DFT results

1. Y₄Hf₃ [I4/mmm]: PET-OMat-S (machine-learned potential) elastic constant C44 30.14 GPa, Poisson's ratio (Hill average) 0.312, longitudinal speed of sound in a polycrystal 3.244 km/s, transverse speed of sound in a polycrystal 1.695 km/s, elastic Debye temperature 187.0 K
2. Nb₇Mo [I4/mmm]: r²SCAN bulk modulus 184 GPa
3. HfPo [P6₃/mmc]: r²SCAN (remark: doubtful) mean Fermi velocity 4.079 10⁵ m/s
4. VAsSiO [Pmma]: PET-OMat-S (machine-learned potential) (remark: without LO-TO splitting) highest zone-center phonon frequency 466 cm-1
5. Cr₂Hf₂C₃ [C2/m]: r²SCAN lattice constant a 10.70 Å, lattice constant b 3.106 Å, lattice constant c 5.201 Å, density 10.19 g/cm³, mean distance to the nearest neighbour 2.037 Å, β of the conventional cell 110.4 °
6. BiGaSeO₆ [P312]: HSE elastic constant C44 77.70 GPa, Poisson's ratio (Hill average) 0.300, longitudinal speed of sound in a polycrystal 6.065 km/s, transverse speed of sound in a polycrystal 3.239 km/s, elastic Debye temperature 470.7 K
7. TaHf₇N₄ [P3m1]: HSE calculated band gap 0.00 eV
8. SrB₂PbO₆ [R-3]: HSE calculated band gap 3.56 eV
9. HgHO [C2/m]: r2SCAN+D3(BJ) mean electron effective mass 0.26 m_e
10. bulk Janus 2H-MoSSe: r2SCAN+rVV10 calculated smallest direct gap 1.656 eV
11. Ba₂Ag₂SnSe₄S [Cm]: PET-OMAD-S (machine-learned potential) (remark: without LO-TO splitting) highest zone-center phonon frequency 208 cm-1
12. InBiTa₂O₈ [I-4], constrained to the InBiV₂O₈ lattice: GAM calculated band gap 2.23 eV
13. La₅Si₂O₁₂ [C2/m]: SevenNet-0 (machine-learned potential) volume 14.5 Å³/atom
14. CsSrP [P4/nmm]: MACE-MPA-0 (machine-learned potential) lowest optical phonon at the zone centre (negative if imaginary) 49.39 cm⁻¹
15. Ni2Fe2Co2Pd [Pm], Pm order with 42% unlike pairs: HSEsol density of states within about 0.4 eV of the Fermi level 0.375 states/eV per atom, spin polarisation near the Fermi level -43.55 %, largest spin moment on one atom 3.253 μB
16. PbCd₂Se₂Te [P3m1], constrained to the PbMg₂Se₂Te lattice: r²SCAN density of states within about 0.2 eV of the Fermi level 0.048 states/eV per atom
17. C₃₀H₁₈ [C2/c], under 8 GPa pressure: HSE06+D3 calculated band gap 1.30 eV
18. KBi₂NbO₆ [R3]: LAK (remark: doubtful: it includes the strain energy of another functional's geometry) formation energy -2.00 eV/atom
19. Ti₅Mg₃ [Cmmm]: PET-MAD-S 1.6 (machine-learned potential) shear modulus (Hill average) 34.86 GPa, Young's modulus (Hill average) 90.88 GPa, Poisson's ratio (Hill average) 0.303, longitudinal speed of sound in a polycrystal 5.945 km/s, transverse speed of sound in a polycrystal 3.158 km/s, elastic Debye temperature 396.9 K
20. SbN₉ [R-3], under 1 GPa pressure: HSE12s calculated smallest direct gap 3.728 eV, median energy of the optical transitions 6.746 eV
21. Ti₂WMoC₄ [C2/m]: r²SCAN elastic Debye temperature 771.5 K
22. C₆H₁₁Cl₃O₂ [P2₁/c], under 4 GPa pressure: DD-RSH-CAM calculated band gap 9.28 eV
23. ScCr₂Si₂ [I4/mmm]: GGA-PBEsol (remark: not the ground state) density 4.781 g/cm³, mean distance to the nearest neighbour 2.445 Å, lattice constant a 3.660 Å, lattice constant c 10.64 Å, mean distance from the Sc site to its 16 nearest neighbours 3.033 Å
24. FeMnPt₃Ni [P4mm], under 6 GPa pressure: r²SCAN (remark: not the ground state) net magnetic moment 1.45 μB/atom